Calculated properties

With PBEsol, we obtain for HfTiSi<sub>4</sub> (space group Amm2, no. 38) (-1.5% strain applied along the [100] axis) an a-axis lattice constant of 3.549 Å, a b lattice parameter of 3.609 Å, a c of 13.97 Å, a mass density of 6.288 g/cm³, an average nearest-neighbor distance of 2.513 Å and a shortest Si nearest-neighbour distance of 2.393 Å.